First-principles data

formula; space group; case; theory; remark; result
C15 LuRh2; Fd-3m; (111) surface, ending in 3 Rh over Lu; r2SCAN; -; WF 5.1 eV
Ga27As26N; P1; vacancy on the As sublattice (V_As), 1a (0.87, 0.5, 0.22), allowed μi giving the lowest defect ΔHf; r²SCAN with HSE06 band edges; -; "ΔEf(q = +3) with the Fermi energy at the VBM 2.11 eV; ΔEf(q = +2) with the Fermi energy at the VBM 2.21 eV; ΔEf(q = +1) with the Fermi energy at the VBM 1.97 eV; ΔEf(q = 0) with the Fermi energy at the VBM 2.69 eV; ΔEf(q = -1) with the Fermi energy at the VBM 3.18 eV; ΔEf(q = -2) with the Fermi energy at the VBM 4.37 eV"
Tb3WO6(BO3); P63; vacancy on the B sublattice (V_B), in the growth limit that most favours this defect; r²SCAN with HSE06 band edges; further charges may be stable; ΔEf(q = -3) with the Fermi energy at the VBM 11.02 eV
GeSi2O6; C2/c; N at the O position (N_O), 8f site at (0.11, 0.3, 0.15); r²SCAN with HSE06 band edges; further charges may be stable; "number of singly occupied orbitals in the 0 charge state 1; number of singly occupied orbitals in the -1 charge state 0.00"
Zr5Sn3Si; P63/mcm; (0001) surface, terminated by half a layer of Zr2Si over Zr3Sn3; r2SCAN; -; surface energy γ 1.7 J/m²
Ba3Mn2O8; R-3m; (0001) surface, terminated by Ba over 3 O; r²SCAN+U; -; "ESS − EV (filled surface states) 0.25 eV; mean of the two principal surface stresses (tension positive) 0.6 N/m"
Ta10Ga6C; P-31m; (10-11) surface, ending in Ta over TaGa; r2SCAN; -; mean of the two principal surface stresses (tension positive) 2.1 N/m
YPd5Ga2; I4/mmm; (001) surface, ending in Ga over 2 Pd; r2SCAN; -; outward relaxation of surface Ga atoms relative to the slab center -0.28 Å
InTa(PO4)2(SO4); Cc; self-trapped electron; r2SCAN; -; "polaron stabilization energy 0.93 eV; energy level below the conduction band minimum 1.98 eV; lattice distortion energy 1.05 eV"
MnF5; P21; -; r²SCAN+rVV10; -; formation enthalpy -2.2 eV atom⁻¹
2H-VS2; -; -; r²SCAN+rVV10; -; cell volume per atom 18 Å³/atom
K6Co2O5; P42/mnm; (111) surface, ending in K2O over K, from the bulk band edges; r²SCAN+U; -; ionization energy 1.9 eV